| Crystal | Space group | System | Theory | Remark | Electron band mass [m_0] |
|---|---|---|---|---|---|
| PbBeS2 | P-6m2 | - | DFT-LDA | doubtful | 1.27 |
| Mg2SnSiN4 | I-4 | under biaxial strain of +3% in the (100) plane | mBJ | - | 0.32 |
| Sc2InN3 | Immm | uniaxial strain ∥ [010]: -2% | DFT (PBE) | - | 0.42 |
| TiSiC2 | P63mc | - | DFT-LDA | - | 0.64 |